Mo (Im-3m, #229), freestanding [111]-oriented nanowire, 2.11 nm in diameter,, 61 atoms per repeat / DFT-r2SCAN / proportion of bulk bonds up to 3.28 Å long missing from the unrelaxed as-cut structure: 13 % / ratio of undercoordinated to total atoms N_uc/N_tot for the ideal bulk truncation: 39 %
NbSi2 (P6222), free-standing 0.48 nm diameter [2-1-10] nanowire, 6 atoms per repeat, as Nb2Si4 / DFT-r2SCAN / proportion of bulk bonds up to 3.14 Å long missing from the unrelaxed as-cut structure: 53 % / ratio of undercoordinated to total atoms N_uc/N_tot for the ideal bulk truncation: 100 %
NiSi (Pnma, #62), freestanding [010]-oriented nanowire, 0.6 nm in diameter,, 8 atoms per repeat, as Ni4Si4 / DFT-r2SCAN / proportion of bulk bonds up to 2.72 Å long missing from the unrelaxed as-cut structure: 39 % / ratio of undercoordinated to total atoms N_uc/N_tot for the ideal bulk truncation: 88 %
Ta (Im-3m, #229), freestanding [100]-oriented nanowire, 1.32 nm in diameter,, 25 atoms per repeat / DFT-r2SCAN / proportion of bulk bonds up to 3.44 Å long missing from the unrelaxed as-cut structure: 22 % / ratio of undercoordinated to total atoms N_uc/N_tot for the ideal bulk truncation: 64 %
Ag (Fm-3m, #225), freestanding [100]-oriented nanowire, 1.55 nm in diameter,, 45 atoms per repeat / DFT-r2SCAN / proportion of bulk bonds up to 3.48 Å long missing from the unrelaxed as-cut structure: 19 % / ratio of undercoordinated to total atoms N_uc/N_tot for the ideal bulk truncation: 53 %
RuAl (Pm-3m), free-standing 0.57 nm diameter [111] nanowire, 10 atoms per repeat, as Al5Ru5 / DFT-r2SCAN / proportion of bulk bonds up to 3.1 Å long missing from the unrelaxed as-cut structure: 46 % / ratio of undercoordinated to total atoms N_uc/N_tot for the ideal bulk truncation: 100 %
PtAl (P213), free-standing 0.75 nm diameter [111] nanowire, 26 atoms per repeat, as Al13Pt13 / DFT-r2SCAN / proportion of bulk bonds up to 3.12 Å long missing from the unrelaxed as-cut structure: 37 % / ratio of undercoordinated to total atoms N_uc/N_tot for the ideal bulk truncation: 96 %